Computed values

formula	space group	case	functional	remark	result
wurtzite CdSe	-	Ca incorporated on the Cd sublattice (CaCd), best-case growth conditions for incorporation, μ_Ca = -3.2 eV and μ_Cd = 0 eV with the elemental standard states as zero	r2SCAN+rVV10 with HSE06 band edges	not checked against measurements	E_form at the VBM (q = 0) 0.84 eV; formation energy with the Fermi level at midgap 0.84 eV
non-crystalline In–Ga–Zn oxide with [In]:[Ga]:[Zn] = 10:1:1	-	In atom (with a share of the trapped electrons; neighbours O at 2.13, 2.14, 2.15 and 2.33 Å; nearest metal In at 2.74 Å; 4.39 Å from the defect) at interstitial H (charge -1; as a hydroxyl; nearest metals Ga at 2.4 Å, In at 2.6 Å, In at 2.7 Å, In at 2.7 Å and In at 3.2 Å)	LAK on r2SCAN geometries	such values missed their lab check, which had only other elements; a learned potential made the glass; metals trap two of the electrons, and in HSE06 such forms are almost never as stable as charge +1; includes a lasting rearrangement of the glass	QCC C_Q for In-115 -185 MHz; quadrupolar asymmetry 0.41
4H-SiC(000-1):H (one H per top C atom) following adsorption of 3.1 HCl per square nanometre	-	removal of one surface atom as SiCl3(g), A = 0.98 nm² per surface cell	RPBE//r2SCAN+rVV10	not checked against measurements; a rebuilt layer, which a real surface needn't reach; an upper bound; on the hexagonally stacked one of this polytype's two terraces	energy cost of removal at the easiest site found, with any ligands abstracted from the surface 2.41 eV
monoclinic HfO2	-	S–W defect pair (SO–WHf), charge -1, spin 3/2, on the O site with 3 Hf at a mean 2.08 Å, about C1 symmetry, nucleus: W with 5 O at 2.02 to 2.20 Å and 1 S at 2.29 Å, part of the defect and with the most spin	DD-PBE0 on HSE06 geometries	-	Voronoi atomic spin population ρ 2.179 electrons
aqueous Hf–N bond cleavage by H2O2 (O–O bond intact) in the HfF3-NH2 cluster model of an oxidized hafnium nitride surface	-	3 added explicit waters, c(etchant) = 1 mol/L, via initial addition of the new group to the metal	LC-ωPBE-D3(BJ)/SMD//B3LYP-D4	this method missed its lab check; the change with temperature is unreliable; the metal has fewer neighbors than in many solids, so may react far more easily than its film; the metal may hold too few waters; ωB97M-V's barriers on metals are below measured ones	log10 of the reaction rate per bond in 1/s from the Eyring equation at 80 °C with 1 M etchant 5.4
O vacancy in amorphous In–Al–Zn–O with a cation ratio In:Al:Zn of 3:1:2	-	-	HISS	a learned potential made the glass; not checked against measurements; some of its traps are shallow in r2SCAN, and may ionise in a larger cell	standard deviation of the (+2/0) charge transition level over sites 0.41 eV; spread (1σ) of the +2/0 defect transition level over sites, once any downhill hop has occurred in each charge state 0.39 eV; σ[ε(+2/0)] over sites, both charges kept on one site 0.40 eV
second intermediate in In–P bond cleavage of In(OH)2(H2O)-PH2 (InP cluster model) by HF in water	-	6 further explicit waters, etchant at 1 mol/L, a path on which the metal first binds the new group; at this point: with the bond whole and a new group other than water on the metal	ωB97M-V/SMD//B3LYP-D4	-	WBI(In–P_leaving) 0.44; IAO charge on the central In atom 1.47 e; partial charge on the leaving phosphorus from intrinsic atomic orbital analysis 0.20 e; Wiberg index of the In–F bond just formed 0.37
pristine Ru(0001) slab	-	band of the C-H stretch of CH3 bonded to N (the lower in wavenumber of 2 such; 2 modes per cell) at the reacting site before the step SiMe3* → SiMe2* + Me* (earlier: SiMe3(NMe2) dissociates at its bond to NMe2), A_cell = 1.0 nm²	PBEsol	not checked against measurements	IR intensity per cell from the dynamic dipole normal to the surface 5.4 km/mol
amorphous InGaZnO4 with a surface OH density of 6.9 nm⁻²	-	C atom (in C4H12HfN2; bonded to 3 H and N; one of 4 alike) of the adsorbed product of the step O-H* + O-Hf(NMe2)3* → (O)2Hf(NMe2)2* + HNMe2 (earlier: Hf(NMe2)4 binds at O-H and loses NMe2 as HNMe2), adsorbed at a surface density of 0.86 × 10¹⁴ per cm²	PBEsol ΔSCF on r2SCAN+rVV10 geometries	not checked against measurements; one small patch, and a learned potential made the glass; the surface is metastable, as it has a lower form; the product may have lower forms	core-level C 1s binding-energy shift relative to C bonded to 3 H and N in gaseous Hf(NMe2)4, a mean over 8 such atoms -0.90 eV
non-crystalline SiOₓ of composition x = 1.75 (Si40O70 cell)	-	one N2 molecule, at one cell's bottleneck, in a ring of 7 Si and 6 O atoms, centred 2.13 Å from the nearest atom of the undisturbed glass, closest contact N to O 2.56 Å, at the transition state	r2SCAN+rVV10	the glass is a bond-switching model	overall charge on the molecule by Bader partitioning -0.03 e; molecular bond length 1.113 Å; max. atomic displ. (host atoms) 0.49 Å; strain energy of the glass network 0.45 eV
monoclinic ZrO2	-	Ca–F defect pair (CaZr–FO), charge 0, spin 1/2, on the O site with 3 Zr at a mean 2.09 Å, about C1 symmetry, nucleus: Ca with 1 F at 2.23 Å and 6 O at 2.26 to 2.40 Å, part of the defect, 2.36 Å from the atom with the most spin	PBEsol on HSE06 geometries	this charge is never the stable one; the isotropic part lacks core polarization	isotropic ⁴³Ca hyperfine coupling a -8.23 MHz; anisotropic ⁴³Ca hyperfine constant b (A∥ = a + 2b) -2.49 MHz
Si0.5Ge0.5(100) with every Si–Ge dimer saturated by OH (on Si) and H (on Ge), adjacent dimers in a row oppositely oriented	-	C atom (in C2H5Zn; bonded to 3 H and C) of the adsorbed product of the step O-H* + ZnEt2 → O-ZnEt* + C2H6, adsorbed at a surface density of 0.82 × 10¹⁴ per cm²	r2SCAN+rVV10	one random arrangement of the alloy; the product may have lower forms	bond distance R(C–H) 1.09 Å; C–C bond length 1.53 Å; perpendicular height above the outermost heavy atom of the adsorbate-free substrate 2.5 Å
a-ZrO2-coated a-Al2O3	-	Zr atom (bonded to 6 O at 1.98 to 2.79 Å; 2.3 Å from the defect's centre; 1.7 Å into the amorphous ZrO2 from the interface) at an O vacancy (charge +2; 1.8 Å into the amorphous ZrO2 from the interface) in a stack	PBEsol ΔSCF on HSE06 geometries	atoms' shifts narrowly missed their lab check; one small model of the interface; includes a wider rearrangement of the stack	Zr 3d binding energy shift with respect to the same atom without the defect 0.49 eV; Zr 3d core-level shift in the initial-state approximation, with respect to the same atom in the absence of the defect 0.44 eV; core-hole screening contribution to the Zr 3d shift with respect to the same atom in the absence of the defect 0.05 eV
zinc-blende GaP	-	O–H defect pair (O(P)–H(i)), charge +2, atom: O with 1 H at 0.98 Å and 2 Ga at 2.06 Å, part of the defect	r²SCAN	-	O Bader charge q (ground state) -1.21 e
a-Si:H supercell of composition H12Si108 (hydrogen atomic fraction 10%)	-	reaction Si-H + CH3OH → Si-OCH3 + H2 of one molecule with one Si-H bond, single 1.5 Å Si–H bond, a low-TS choice, attacked Si with r(Si–H) = 1.50 Å and r(Si–Si) = 2.35, 2.45, 2.49 Å, leaving H linked to 1 Si	PBE0-D3(BJ) on r2SCAN+rVV10 geometries	the same calculation in r2SCAN+rVV10 missed its lab check on reaction energies; a learned potential made the glass; some cells of the glass have a lower form; counted from a lower form of the glass	final-state energy relative to the free reactant molecule and pristine glass (by-product in the gas phase, negative if exoergic) -0.67 eV
pristine (100) face of TiN	-	ordered monolayer of the sulfonic acid C18H38O3S (R-SO3H → RSO3* + ½ H2, R = octadecyl)	BEEF-vdW on rev-vdW-DF2 geometries	this kind of calculation missed its lab check	most favourable monolayer density in terms of energy per molecule (of 3.2, 3.74 and 4.48) 3.20 molecules/nm²
a free-standing (100) film of 8 cation layers cut from anatase (I41/amd) TiO2	-	2×1 cell, with 2 × (3 O replaced by 2 N) on each face per 72 Å² cell	r2SCAN+rVV10	not checked against measurements	average metal–nitrogen bond distance for surface N bonded to 3 cations 1.91 Å; average Bader charge of surface N_3c -1.43 e; average metal–oxygen bond distance for surface O bonded to 2 cations 1.89 Å; average Bader charge of surface O_2c -1.16 e
O-vacancy–2H complex near the interface of an orthorhombic Hf0.5Zr0.5O2(100) layer on amorphous SiO2	-	at a depth of 1.9 Å in amorphous SiO2 from interface 1	HISS	one site in one model; the passivant doesn't stay bonded at the defect; not checked against measurements	binding energy of 2 H relative to free atoms (positive = bound), in charge state 0 before and after 4.34 eV; binding energy (positive if bound) relative to 2 free H atoms (Fermi level at mid-gap of orthorhombic Hf0.5Zr0.5O2) 6.56 eV
vacant O site near the interface of the Hf0.5Zr0.5O2/SiO2 stack on the (001) face of Si	-	2.7 Å into the amorphous Hf0.5Zr0.5O2 from interface 2, the first interface of SiO2 with Hf0.5Zr0.5O2, at a site bonded to 1 Hf + 2 Zr	HISS	one site in one model; shallow levels aren't counted; includes a wider rearrangement of the stack; a lower structure may be missing	thermodynamically stable charge state with the Fermi level at the Si valence band maximum 2 e; stable charge state at the Si CBM 0.00 e
boundary diffusion of O along the Σ5 (001) TGB in face-centered cubic Ir	-	-	r²SCAN	this method missed its lab check	ΔE_seg (reference: most stable solute site in bulk Ir, negative = segregation favored) -1.39 eV
adsorbed ScBr3 on Al3Sc(111) (mixed Al/Sc termination, Al precoverage 16.4 nm⁻²)	-	lateral cell area: 1.16 nm²	rev-vdW-DF2	the surface itself rearranges	net atoms-in-molecules (AIM) charge of the adsorbate -0.75 e; Δφ on adsorption 0.25 eV; highest-frequency harmonic mode of the adsorbate 224 cm-1
zinc-blende ZnS	F-43m	Sn incorporated on the S sublattice (SnS), each chemical potential set to the energy per atom of the pure element	HSE06	not checked against measurements	E_form at the VBM (q = -1) 7.51 eV; E_form at the VBM (q = -2) 10.55 eV
cubic PtAl2	Fm-3m	migration of the Ar interstitial, at the energy minimum Ar displaces one Pt atom and sits on its lattice site	PBEsol on rescaled r2SCAN geometries	not checked against measurements; the lowest interstitial has a host atom off its site, which may take a high barrier to reach; in the undisturbed crystal it would dissolve less, bind to vacancies much more strongly and perhaps move faster; the saddle has a very soft mode, so its vibrations are rough; reaching this path from the most stable site may cost more	ZPE-corrected 3D migration barrier (ZPE from r2SCAN) 1.64 eV
non-crystalline In-Zn oxide of metal composition In:Zn = 5:1	-	O atom (bonded to 3 In at 2.07 to 2.14 Å), undefected host, quenched structure no. 7	r²SCAN	such values missed their lab check; a learned potential made the glass	electric quadrupole coupling constant C_Q of the O-17 nucleus 3.78 MHz; quadrupolar asymmetry 0.62